{"compound": "LaGaAl2O6", "space_group": "P-1, triclinic", "method": "PBEsol", "remark": "doubtful: the cell and its end members may not have kept one structure", "ΔH_mix relative to LaAlO3 (P21/m) and GaAlO3 (P21/m) [meV per atom]": 13.95}
{"compound": "La3GaAl4O12", "space_group": "Cm", "method": "HSE06", "remark": "doubtful: the cell and its end members may not have kept one structure", "ΔH_mix relative to LaAlO3 (P21/m) and GaAlO3 (P21/m) [meV per atom]": 41.84}